| formula | system | method | remark | lower bound on the uptake rate on Mo(110) relative to that on AlN at 250 °C, as log10 | lower bound on the uptake rate on Mo(110) relative to that on AlN at 400 °C, as log10 | lower bound on the uptake rate on Mo(110) relative to that on AlN at 550 °C, as log10 | upper bound of log_10(r_Mo(110)/r_AlN), r = uptake rate, at 250 °C | upper bound of log_10(r_Mo(110)/r_AlN), r = uptake rate, at 400 °C | upper bound of log_10(r_Mo(110)/r_AlN), r = uptake rate, at 550 °C |
|---|---|---|---|---|---|---|---|---|---|
| bare Mo(110) versus AlN(0001), with NH2 on three in four of the top Al atoms and NH3 on the rest | initial uptake of MoO2Cl2 after the inhibitor ethanol (100 Pa; a layer with a one-molecule gap in each cell wherever it stays), precursor at 10 Pa | transition-state theory on optB88-vdW//r2SCAN+rVV10 (no better than guessing on published processes) | r2SCAN+rVV10 missed its lab check on sticking probabilities; first steps on ideal surfaces, not a film's selectivity; the limits are for a further step that takes 1 s or no time; this approach missed its lab check on selectivity; uptake on AlN is rough; uptake on Mo(110) is rough | 3.0 | 3.7 | 4.0 | 6.0 | 5.9 | 5.9 |